First-principles data

PdNiGe [P31m], Ga replacing Ge (next to 6 Ni and 3 Pd), 1 in 9 by LDA => density of states within about 0.4 eV of the Fermi level 0.371 states/eV per atom
Zr₅Si₂As [Fmmm], neutral interstitial N, 32-atom cell by HSE06 => density of states within about 0.4 eV of the Fermi level 0.539 states/eV per atom
Sc₆SiSe₅ [C2/m] by PBEsol => density of states within about 0.4 eV of the Fermi level 0.460 states/eV per atom, shear modulus (Hill average) 49.46 GPa, Young's modulus (Hill average) 124.6 GPa, Poisson's ratio (Hill average) 0.260, longitudinal speed of sound in a polycrystal 5.600 km/s, transverse speed of sound in a polycrystal 3.191 km/s
Ti₆O [C2/m], Pb replacing Ti, 1 in 24 by HISS => density of states within about 0.4 eV of the Fermi level 0.575 states/eV per atom